Computed values

tetragonal (P42/nmc) Hf0.5Zr0.5O2 with Bi on 18.8% of the cation sites and compensating vacancies on 4.69% of the O sites (stress-free, one quasi-random Hf13Zr13Bi6O61 cell) was studied in r²SCAN+rVV10 (remark: the tetragonal cell is distorted, and is tetragonal only on average), where its Born effective charge Z* of Bi (average) equals 4.68 e, its Born effective charge Z* of Hf (average) equals 5.33 e, its Born effective charge Z* of Zr (average) equals 5.45 e and its Born effective charge Z* of O (average) equals -2.76 e. An isolated 0.78 nm thick (001) slab of tungsten silicide (WSi2) in I4/mmm ([110] transport at 300 K, 6 atomic layers, two Si-terminated surfaces with an as-cut outer Si–W interlayer distance of 1.29 Å) was studied in RPBE on rescaled r²SCAN geometries (remark: not checked against measurements), where its Sharvin conductance per unit width equals 6.15 G₀/nm, its ballistic Landauer conductance per cross-sectional area G/A equals 0.605 ×10¹⁵ S/m², its ballistic conductance per unit area relative to bulk equals 4.56 and its conductivity relative to bulk at the same constant relaxation time equals 2.72. Se on O's site in InGaZnO4 in P2/m (Ga and Zn ordered in rows, charge +3, spin 1/2, on the O site with 1 Ga and 3 In at a mean 2.15 Å, about C1 symmetry, nucleus: Ga with 4 O at 1.81 to 1.93 Å and 1 Se at 2.63 Å, 2.63 Å from the atom with the most spin) was studied in DD-PBE0 on HSE06 geometries (remark: this charge is never the stable one; the sign means little, as η is near 1), where its ⁶⁹Ga quadrupole coupling constant equals 31.0 MHz. gaseous ZrCl(NH2) (name: amidochlorozirconium) was studied in ωB97M-V//ωB97X-D3(BJ) (remark: not checked against measurements), where its vertical photodetachment energy of the anion equals 1.09 eV. Mg_i in tungstia (WO3) in P2_1/c (atoms exchanged with reservoirs of the pure elements) was studied in r²SCAN with HSE06 band edges (remark: a lower state may be missing; not checked against measurements), where its formation energy for E_F in the middle of the band gap equals -5.88 eV and its favoured charge state with the Fermi energy at the middle of the band gap equals 2 e. Within r²SCAN, a regular Ga-O bond near the interface of Al2O3 on Ga-terminated GaAs(001) (0.6 Å into the amorphous Al2O3 from interface 1, the upper cation-terminated (001) face of GaAs against Al2O3, total charge 0, reaction: Ga-O + H2 → Ga-H + H-O) (remark: one path at one site in one model; not checked against measurements) is found to have an energy barrier from the initial state to the transition state of 0.91 eV, an E_TS − E_FS of 0.42 eV and a reaction energy of 0.50 eV. Within ωB97M-V/SMD//B3LYP-D4, NH3-induced splitting of MoO2(OH)-OMoO2OH (MoO3 model cluster) at its Mo–O bond under aqueous conditions (3 additional explicit water molecules, 1 M etchant, pathway in which the metal first binds the incoming group) (remark: this method missed its lab check; the metal has fewer neighbors than in many solids, so may react far more easily than its film; the metal may hold too few waters; ωB97M-V's barriers on metals are below measured ones; forms with a further bridge, which can be much lower, were left out) is found to have an activation free energy at 25 °C (largest rise from the reactants or any earlier minimum) of 66.7 kJ mol⁻¹ and a log10 of the pseudo-first-order Eyring rate constant per bond in s⁻¹ at 25 °C and 1 mol/L etchant of 1.1. Within scalar-relativistic ωB97M-V, an isolated Sb⁰–Ir⁰ atom pair (lowest-energy state found, classical scattering from the repulsive branch, as a function of c.m. collision energy) (remark: not checked against measurements) is found to have a momentum-transfer cross section at 100 eV of 5.67 Å², a momentum-transfer cross section at 300 eV of 3.75 Å², a momentum-transfer cross section at 1000 eV of 2.16 Å² and a momentum-transfer cross section at 3000 eV of 1.22 Å².